First-principles data

Within r²SCAN, a (013)-oriented surface of Fe₁₀V₂Dy (#71) is found to have a surface energy σ of 2.33 J/m².
InZn₂CuSe₄ (#121) was studied in r2SCAN+rVV10, where its atomic volume equals 23.3 A^3/atom.
Within AMSET without the carriers' screening of phonons (r2SCAN's bands fitted to HSE06's, with spin-orbit coupling), MoIn₆O₁₂ (#148) is found to have a relative contribution of polar optical phonons to electron scattering in the pure crystal at 900 K of 98 %, an AMSET peak σS² along the most favourable axis divided by σS² along the least favourable axis at equal n-type doping and 900 K of 1.1, a peak n-type thermoelectric power factor S²σ at 900 K along the most favorable axis, from AMSET of 1.0 μW/(cm K²), an electrical conductivity at an electron concentration of 10¹⁹ cm⁻³ and 900 K (AMSET) of 0.00 S/cm and an electron mobility at n = 10¹⁹ cm⁻³ and 900 K (AMSET) of 0.0 cm² V⁻¹ s⁻¹.
Within r²SCAN, Bi₃SrO₇ (#62) is found to have a D_calc of 7.61 g cm⁻³, a signed distance to the hull of all other phases (positive above) of 138 meV atom⁻¹, a cohesive energy per atom of 3.99 eV per atom and an electronic DOS g(EF) of 0.26 per eV per atom.
3R β-copper(I) thiocyanate was studied in r2SCAN+rVV10, where its calculated Kane parameter Ep for the transition across the lowest direct bandgap equals 2.53 eV.
A (111)-oriented surface of Sr₇Na (#225) was studied in r²SCAN, where its surface energy σ equals 0.30 J/m².
tialite (aluminum titanate) was studied in HSE06+D3, where its E_form equals -3.19 eV per atom. In the lab, Al2TiO5 (Cmcm) shows a formation enthalpy of -2607 kJ/mol (298 K).
Within r²SCAN, chromium phosphide (#62) is found to have an E_form of -0.57 eV per atom. In experiments on it, the formation enthalpy is -106.7 kJ/mol (298 K, relative to red phosphorus).
NaAl5Ti2O12 (Pbam) was studied in r2SCANh, where its static k value equals 17.6.
The (0001) surface of Y3N2 (R-3m) was studied in r2SCAN+rVV10, where its workfunction equals 3.62 eV.
Within HSE06+D3, ilmenite magnesium metastannate is found to have a calculated band-gap energy of 4.76 eV. Experiment gives MgSnO3 (phase not stated) an optical gap of 3.38 eV (film, direct allowed, spray-deposited from 1:1 Mg:Sn solution, annealed at 500 C, Tauc plot).
Ag2In2SeS3 (C2) was studied in AMSET without the carriers' screening of phonons (r2SCAN's bands fitted to HSE06's, with spin-orbit coupling), where its μe (AMSET, 600 K) equals 130 cm² V⁻¹ s⁻¹, its maximum n-type power factor at 600 K (AMSET) equals 4.5 μW/(cm K²), its AMSET thermopower at n = 10¹⁹ cm⁻³ and T = 600 K equals -168 uV/K, its ZT at optimal n-type doping (T = 600 K, assumed κL) equals 0.22, its AMSET electron mobility along the second-best axis at 600 K equals 131 cm² V⁻¹ s⁻¹ and its Fröhlich scattering rate for electrons in the pristine material at 600 K equals 72.0 per ps.